DFT results

We ran HSE06 on Cd3Be2STe4 in Cm (remark: doubtful) and found that its hole mass (harmonic mean over directions) is 0.323 m_e.

We ran optPBE-vdW on BeKP in P6_3/mmc, No. 194 and found that its hole mass (harmonic mean over directions) is 0.429 m_e.